Simulation summary

compound & space group & theory & K0 [GPa] \\
\hline
NaTl2AlF6 & Fm-3m & PET-MAD-S 1.6 (machine-learned potential) & 52 \\
Au2AgZn & P4/mmm & PBEsol & 143 \\
TiTaNi2AlSi3 & Pmm2 & r2SCAN & 171 \\
Na5Li3 & Im-3m & PET-OMat-S (machine-learned potential) & 9 \\
Nb3V2Tl & Cmmm & PET-OMat-S (machine-learned potential) & 149 \\
VCu2 & I4/mmm & PET-OMat-S (machine-learned potential) & 155 \\
K2Al2Se3S & P1 & PET-OMat-S (machine-learned potential) & 14 \\
L12 Fe3Ga & Pm-3m & r2SCAN & 170 \\